Computed values

- o-zirconium ruthenium phosphide(001) surface, 10.9 Å thick layer: r2SCAN+rVV10 work function 3.50 eV
- TiNbInC [P-6m2], B substituting for C, 1 in 8: DFT (PBE) mean density of states in a window of roughly ±0.4 eV centred on E$_{F}$ 0.404 states/eV per atom
- GeO$_{4}$Sn [P2/c, No. 13], Cl substituting for O (Cl$_{O}$) (next to 1 Ge and 2 Sn), substituted fraction x = 1/16: DFT (r2SCAN) ΔE$_{sub}$ 5.04 eV
- zinc-blende hafnium(IV) carbide(110) surface, 3.6 Å thick layer: revTPSS electron affinity 2.98 eV